Calculated properties

Compound	Symmetry	Case	Functional	Remark	Result	expt.
Sc₂S₃	C2/m	-	LDA	-	calculated band gap 0.54 eV	Sc2S3 (Fddd): band gap = 2.8 eV
CsNdS2	P63/mmc	at 2 GPa	LDA+U	-	net moment 0.75 μB/atom	-
ordered MgSe₀.₅Te₀.₅	P4/mmm	under +3.38% shear between [100] and [001]	r²SCAN	-	lowest optical phonon at the zone centre (negative if imaginary) 27.30 cm⁻¹	-
ordered BeMgSe₀.₅Te₁.₅	P-4m2	-	r²SCAN	-	calculated band gap 2.50 eV	-
BaCu2O2	I41/amd	-	optB86b-vdW	doubtful: it includes the strain energy of another functional's geometry	energy of formation -1.52 eV/atom	-
BaAl2AuZn	I4mm	-	PET-MAD-S 1.6 (machine-learned potential)	-	shear modulus (Hill average) 31.76 GPa; Young's modulus (Hill average) 80.81 GPa; elastic constant C11 110.7 GPa; elastic constant C12 22.80 GPa; elastic constant C13 45.78 GPa; elastic constant C33 81.75 GPa	-
Y₄Te₃Se₃S	C2	-	LDA	-	calculated band gap 1.33 eV	-
ZrTaNb₂	Fm-3m	-	optB88-vdW	-	energy of formation 0.06 eV/atom	-
NbMo₃CN₃	P3m1	-	SevenNet-l3i5 (machine-learned potential)	without LO-TO splitting	top optical phonon 687 cm-1	-
KSnAs	P3m1	-	LDA	-	lowest optical phonon at the zone centre (negative if imaginary) 96.13 cm⁻¹	-
SiC	Pnnm	P = 6 GPa	r2SCAN50	-	calculated smallest direct gap 5.355 eV	SiC (3C, F-43m) at ambient pressure: smallest direct gap = 6.0 eV (298 K)
KCuCl₂	I-42d	-	r²SCAN	without LO-TO splitting	top optical phonon 263 cm-1	-